Computed values

With r2SCAN meta-GGA, we obtain for the (001) Ba2Si surface (#62) (t_film = 5.0 Å) (remark: doubtful: the gap is so narrow that the bands may be crossed or inverted) a calculated energy band gap of 0.0 eV.